Cu<sub>4</sub>ZrS<sub>4</sub> in I-42m, -1.6% biaxial strain in the (110) plane
functional: DFT (r2SCAN)
frequency of the lowest Γ-point optical mode (negative values denote imaginary frequencies): 43.22 cm⁻¹
orientationally averaged electronic relative permittivity ε<sub>r</sub>,∞: 8.250
isotropically averaged refractive index n(λ → ∞): 2.872

Cu2Si in Fm-3m, on the lattice of Cu2Ge
functional: DFT (r2SCAN)
frequency of the lowest Γ-point optical mode (negative values denote imaginary frequencies): 134.2 cm⁻¹

VPbO2 in R-3m, +1% uniaxial strain along [11-20]
functional: DFT (PBEsol)
frequency of the lowest Γ-point optical mode (negative values denote imaginary frequencies): 33.08 cm⁻¹

CsCl3 in R-3m
functional: DFT (PBEsol)
frequency of the lowest Γ-point optical mode (negative values denote imaginary frequencies): 62.61 cm⁻¹
orientationally averaged electronic relative permittivity ε<sub>r</sub>,∞: 3.411
isotropically averaged refractive index n(λ → ∞): 1.847
Δn (n<sub>e</sub> − n<sub>o</sub>): 0.642